First-principles data

| compound | functional | volume [Å^3/atom] |
|---|---|---|
| wurtzite BeS | HSE | 14.3 |